Ru(0001) with Bi in a quarter of its top layer | GGA-PBEsol (remark: the clean slab's structure differs between functionals; the added element's arrangement is assumed) | workfunction 4.17 eV
(132)-oriented NiSi2 surface, fluorite structure, unreconstructed, terrace ending in a whole Si-Ni-Si layer, vicinal to (111), lowest-energy edge termination in PBEsol at midway chemical potentials, whose least coordinated atom is Si with 5 neighbours, stoichiometric | r2SCAN+rVV10 on rescaled PBEsol geometries (remark: not checked against measurements) | workfunction 4.91 eV
Cu(100) under 1.5% of biaxial tension | RPBE | workfunction 4.29 eV
Mo [Im-3m], (312) surface, unreconstructed, vicinal to (211) | RPBE on rescaled PBEsol geometries (remark: not checked against measurements) | workfunction 4.03 eV; vs experiment: Mo (Im-3m): work function 4.55 eV (zero-temperature intercept of linear fit in T)
(102)-oriented Rh2Si surface [Pnma, no. 62], outer planes as cut: Rh/Rh/Rh/Rh at depths of 0.0/0.4/0.6/0.7 Å, axes: 5.5 × 3.9 × 7.4 Å | optB88-vdW//rev-vdW-DF2 (remark: not checked against measurements) | workfunction 4.92 eV
MoSi2, (1 1 -1) free surface, C11b structure, unreconstructed, vicinal to (110), second lowest-energy edge termination in PBEsol at midway chemical potentials, whose least coordinated atom is Si with 5 neighbours, stoichiometric | GGA-PBEsol (remark: not checked against measurements) | workfunction 4.51 eV
one layer of pseudomorphic Ru on Ir(111) | RPBE (remark: the added element's arrangement is assumed) | workfunction 4.98 eV
Al [Fm-3m, no. 225], cleavage along a (111) plane doped with Be at Al sites, beryllium sheet concentration 3.63/nm², equivalent to 1 in every 4 primitive planar cells, neutral supercell, split at an interlayer distance of 2.30 Å and then relaxed, Be on the exposed face | r²SCAN | workfunction (of the face with Be) 4.11 eV